DFT results

When O vacancy with added H near the amorphous HfO<sub>2</sub>/amorphous InGaZnO<sub>4</sub> interface (2.0 Å into the a-InGaZnO<sub>4</sub> from interface 2) is calculated with DFT-r2SCAN (remark: one site in one model; a nearby site is lower; a lower state of another sort isn't counted; a lower structure may be missing; the passivant doesn't stay bonded at the defect; includes a wider rearrangement of the stack; its depth differs with its charge; not checked against measurements), the energy of reaction for passivation, atoms referenced to H<sub>2</sub> molecules, Fermi energy at midgap of a-InGaZnO<sub>4</sub> (negative = exothermic) is -1.45 eV. We ran r²SCAN-D4//ωB97X-D3(BJ) on the DEA fragmentation e⁻ + Y(iPr)Cl<sub>2</sub> → iPr⁻ + YCl<sub>2</sub> in the gas phase (remark: not checked against measurements) and found that its thermochemical threshold E<sub>th</sub>(0 K) is 2.87 eV.